Simulation summary

compound  space group  functional  ΔH_mix relative to SnO2 (P42/mnm) and TiO2 (P42/mnm) [meV per atom]
Sn3TiO8  Immm  rigid-ion Morse (force field)  6.825